Computed values

## reaction Hf(cyclo[CCHCHCHCH])Cp(NH)* → Hf(cyclo[CCHCHCHCH])(Cp)* + NH* on Hf/N-terminated HfN(100)
optB88-vdW//rev-vdW-DF2 results
remark: this method puts whole depositions too far uphill
ΔE_rxn (species adsorbed separately): 1.82 eV

## Si3H8* dissociation to SiH3SiHSiH3* + H* on the (100) face of Ni-terminated δ-Ni2Si, axes chosen so that b < a < c, carrying 13.4 Si per nm², lateral cell area: 1.05 nm²
r2SCAN+rVV10//rev-vdW-DF2 results
remark: not checked against measurements; the surface itself rearranges
ΔE_rxn (species adsorbed separately): -1.97 eV

## ligand detachment step from AlH2(hfac)* to AlH2* + hfac* at the Cu(111) surface, hfac: hexafluoroacetylacetonate
optB88-vdW//rev-vdW-DF2 results
remark: this method puts whole depositions too far uphill; a bond is so stretched that an adsorbate may be little more than its pieces
ΔE_rxn (species adsorbed separately): 1.67 eV

## surface reaction CH3OH* → CH3* + OH* on Ru(0001) precovered with 1.3 PhEt/nm², 1.59 nm² cell, PhEt: ethylbenzene
RPBE//rev-vdW-DF2 results
remark: not checked against measurements
ΔE_rxn (species adsorbed separately): -0.47 eV

## the reaction SiH2I2* → SiH2I* + I* on Si-terminated tetragonal WSi2(112) precovered with 12.9 O per nm², 1.24 nm² cell
rev-vdW-DF2 results
remark: not checked against measurements; the surface itself rearranges; it may split as it lands; may include a further rebuilding of the surface
ΔE_rxn (species adsorbed separately): -0.07 eV

## I abstraction by adsorbed Al(CH3CH(CH2)CH3)3 from CuI* on Al/Cu-terminated η2-CuAl(001) (lattice axes ordered b < c < a), forming Al(CH3CH(CH2)CH3)3I* and Cu*
r2SCAN+rVV10//rev-vdW-DF2 results
remark: this method puts whole depositions too far uphill; a pose with a barely broken bond is lower
ΔE_rxn (species adsorbed separately): 0.85 eV

## reaction Al(CH3CH(CH2)CH3)* → Al* + CH3CH(CH2)CH3* on Al-terminated D023-ZrAl3(110)
optB88-vdW//rev-vdW-DF2 results
remark: this method puts whole depositions too far uphill
ΔE_rxn (species adsorbed separately): 0.05 eV

## splitting of surface-bound CH3I into surface-bound CH3 and one iodine adatom on the silicon/titanium-terminated (131) face of C54 TiSi2 (a-axis shortest, c-axis longest)
RPBE//rev-vdW-DF2 results
remark: not checked against measurements
ΔE_rxn (species adsorbed separately): -1.37 eV

## amorphous ZnSnO3, reaction Zn-O + H2O → Zn-OH + H-O of one molecule with one Zn-O bond, at one 1.99 Å bond picked as typical, with the attacked Zn bonded to 4 O, and the leaving O to 4 Zn at angles of 90°, 109° and 113° to the bond
PBE0-D3(BJ) on r2SCAN+rVV10 geometries results
remark: the same calculation in r2SCAN+rVV10 missed its lab check on reaction energies; a learned potential made the glass; other bonds change too; the search is unsure in glasses with a metal; the energy may include a settling of the glass; the search may have missed a lower form
reaction energy relative to the gas-phase molecule and the pristine glass (negative = exothermic): 1.43 eV

## Si0.5Ge0.5(100)-(2×1), with one Cl on each dimer atom, etch step (*Ge)GeCl3 + *Si-Cl → *Ge-*Si + GeCl4(g), where the two that stay were already bonded before the step (GeCl4 leaving, with a neighbour's Cl; once the site has reacted with 2 HCl), at the Ge that starts bonded to Cl at 2.15, Cl at 2.15, Cl at 2.16 and Ge at 2.49 Å, whose 2.49 Å bond breaks, 1.22 nm² cell
r2SCAN+rVV10 results
remark: this method missed its lab check on desorption; includes the strain of a crowded layer; may include the relief of strain in an etched pit; one random arrangement of the alloy
reaction energy for infinitely separated products: 1.96 eV

## the reaction CHCCHC* → CCHCC* + H* on Si-terminated HfSi(210) (axes b < c < a)
RPBE//rev-vdW-DF2 results
remark: not checked against measurements
ΔE_rxn (species adsorbed separately): 0.75 eV

## reaction cyclo[CCCH2CCHCHCHCH]* → CH2CCHCHCHCHCC* on Al/Cu-terminated θ-CuAl2(101)
rev-vdW-DF2 results
remark: not checked against measurements
ΔE_rxn (species adsorbed separately): 0.03 eV